Simulation summary

- trigonal Ga6AsN5 in P31m, biaxial ε∥ = +1.2%, (0001) plane: HSE06@PBE calculated energy gap 1.96 eV
- trigonal Mn5Sb3O14 in P31m: r2SCAN maximum site-projected spin moment 3.780 Bohr magnetons
- SnPtS4 in C2/m: PBE+D3(BJ) D_calc 5.985 g cm⁻³, avg. NN distance rNN 2.427 Å, a-axis lattice constant 12.48 Å, unit-cell parameter b 3.615 Å, unit-cell edge length c 6.256 Å, angle β between the conventional lattice vectors a and c 119.6 °
- TlTaO4 in Cmc21, +1.6% biaxial strain in the (001) plane: PBE distance from thallium to the furthest atom in its first coordination sphere 2.475 Å, out-of-plane strain ε⊥ for the (001) orientation -0.865 %
- trigonal ScYN2 in P3m1: SevenNet-0 (machine-learned potential) lowest zone-center optical phonon frequency (negative if imaginary) 196.4 cm⁻¹
- body-centered tetragonal zinc monoxide: LDA bulk modulus B 146 GPa; vs observed: ZnO (wurtzite, P63mc): bulk modulus 142.4 GPa
- orthorhombic W3N8 in Cmmm, biaxial ε∥ = -0.5%, (100) plane: rev-vdW-DF2 calculated energy gap 0.00 eV
- Y2Ga3N5 in I4/mmm: PET-OMat-S (machine-learned potential) atomic volume 12.2 Å³ per atom
- SnGeS2Se2 in Pm, +0.8% uniaxial strain along [001]: LDA atomic volume 21.6 Å³ per atom
- CsRbMn2F8 in P4/nmm: PBE+U maximum site-projected spin moment 3.860 Bohr magnetons
- CoNi7Si4 in P-3m1, at 20 GPa: PBE volumetric strain -7.782 %
- hexagonal GdHgCd in P6_3/mmc: PBE total magnetic moment per atom 2.45 μ_B/atom
- orthorhombic SrSi6N8 in Imm2, uniaxially strained by -4.5% along [001]: PET-OMat-S (machine-learned potential) E_strained − E_unstrained 25.15 meV atom⁻¹, uniaxial stress (+ tensile, − compressive) -14.53 GPa
- tetragonal ZnCd2F2Br4 in I4/mmm: PET-MAD-S 1.6 (machine-learned potential) atomic volume 29.8 Å³ per atom
- InAlBN3 in P3m1: HSE06 calculated energy gap 0.70 eV
- cubic AuGaAl in F-43m, in the unit cell of CuGaAl: r2SCAN mean density of states in a window of roughly ±0.2 eV centred on EF 0.248 states/eV per atom, average band velocity magnitude at EF 12.52 10⁵ m/s, G_Hill 31.58 GPa, Young's modulus (Voigt–Reuss–Hill average) 90.60 GPa, stiffness matrix element C11 257.5 GPa, stiffness matrix element C12 216.1 GPa